Task: estimate the DFT (PBEsol) result for a (110)-oriented film of CaAu2Cd (about 7 Å thick, with In for the outermost Ca).
Answer: work function 4.48 eV

Q: What does r²SCAN+D3(BJ) give for a neutral In vacancy (site 4 of 4) in In4PAs3 (space group Cmm2) (32-atom cell, from the pure elements) (remark: doubtful: it includes the strain energy of another functional's geometry)?
A: The formation energy is 4.59 eV.

Q: What does DFT (PBEsol) give for Pb2LaNbS2O4 (space group Pmm2, no. 25)?
A: The nearest-neighbor distance averaged over S atoms is 2.460 Å.

Task: estimate the HSE06@PBE result for a sheet of 3R-WS2 (space group R3m) (3 layers) (remark: doubtful).
Answer: electron affinity χ 3.56 eV

Task: estimate the SevenNet-0 (machine-learned potential) result for H substituting for N (next to 3 Ti and 3 Zr) in Zr2Ti2CN3 (space group R-3m) (1 in 12).
Answer: energy of substitution 2.33 eV

Q: What does vdW-DF-cx give for a (0 1 0)-oriented surface of Rh2O3(II)-type In2O3 (11.2 Å film)?
A: The electron affinity χ is 6.25 eV.
Measurements on In2O3 (Ia-3) find an electron affinity of 4.3 eV.

Task: estimate the DFT-LDA result for a neutral C-on-Si antisite (site 2 of 4) in MoSi4C5 (space group P3m1) (40-atom cell) (remark: doubtful: the average over energy may be far from the value at the Fermi level itself, and can even change the other way).
Answer: average DOS within approximately ±0.4 eV of the Fermi level 0.225 states/eV per atom

Task: estimate the DFT (PBEsol) result for a neutral O interstitial in TaNbO5 (space group Pmc21, no. 26) (28-atom cell).
Answer: calculated max. energy gap near E_F 1.974 eV and calculated energy gap between occupied and unoccupied states 1.974 eV

Task: estimate the GFN1-xTB (tight binding) result for Pt4SSe6Te (space group P3m1, no. 156).
Answer: average DOS within approximately ±0.4 eV of the Fermi level 0.346 states/eV per atom

Task: estimate the DFT-LDA result for MnSe (space group C2/m, no. 12) (under +2% of biaxial strain in the (11-20) plane).
Answer: largest local magnetic moment (spin contribution) 4.443 μB

Task: estimate the DFT (PBE) result for a neutral missing I atom in RuPd4AlI2 (space group I4/mmm, no. 139) (32-atom cell).
Answer: average DOS within approximately ±0.4 eV of the Fermi level 0.752 states/eV per atom

Q: What does PET-OMat-S (machine-learned potential) give for a (0 0 1)-oriented surface of beta-MnB (6.1 Å film)?
A: The surface energy γ is 3.16 J/m2.

Q: What does r2SCAN meta-GGA give for a (11-20)-oriented surface of ZrTiN2 (space group R-3m, no. 166) (6.2 Å film)?
A: The calculated energy gap is 0.00 eV.

Task: estimate the r2SCAN meta-GGA result for an In atom occupying a Pb lattice site in Pb2HfTiO6 (space group P4mm, no. 99) (1 in 6).
Answer: net magnetic moment of the simulation cell (spin only) 1 μB and largest local magnetic moment (spin contribution) 0.170 μB

Task: estimate the PBE0@PBE result for a N atom occupying an O lattice site (3-fold site) in sodalite-type Ca4Al6O13 (3.85% N) (remark: doubtful).
Answer: calculated max. energy gap near E_F 3.969 eV

Q: What does DFT (PBE) give for a (1 0 0)-oriented surface of ZrMoTe8 (space group P422, no. 89) (19.4 Å film) (remark: doubtful: it includes the strain energy of another functional's geometry)?
A: The surface energy γ is 0.14 J/m2.

Task: estimate the DFT (PBE) result for LiB4Ge (space group Pmmm).
Answer: average DOS within approximately ±0.4 eV of the Fermi level 0.261 states/eV per atom

Q: What does DFT (PBEsol) give for a (11-20)-oriented surface of FePtNi (space group P3m1, no. 156) (6.6 Å film)?
A: The surface energy γ is 2.33 J/m2.

Task: estimate the PBE+D3(BJ) result for neutral Se on the Te site (site 6 of 8) in Bi5SbSeTe8 (space group P1, no. 1) (30-atom cell, from the pure elements).
Answer: formation energy -0.18 eV

Task: estimate the DFT (PBEsol) result for a (1 1 0)-oriented surface of L21 MnNi2Ge (4.0 Å film).
Answer: net magnetic moment μ 1.18 Bohr magnetons per atom

Q: What does PET-OMAD-S (machine-learned potential) give for a Se atom occupying a Te lattice site in CdHgTe2 (space group P-4m2, no. 115) (1 in 16)?
A: The energy of substitution is -0.19 eV.

Q: What does PBE+D3(BJ) give for a (11-20)-oriented surface of AgInSe2 (space group P3m1, no. 156) (8.6 Å film)?
A: The electron affinity χ is 4.64 eV.

Task: estimate the AM05 result for a neutral interstitial O atom in Ga6P5As (space group P3m1, no. 156) (36-atom cell, from the pure elements) (remark: doubtful: it includes the strain energy of another functional's geometry).
Answer: formation energy -1.12 eV

Task: estimate the RPBE result for a (1 0 0)-oriented surface of PdNiGeSi (space group Pmn21, no. 31) (7.0 Å film).
Answer: work function 4.37 eV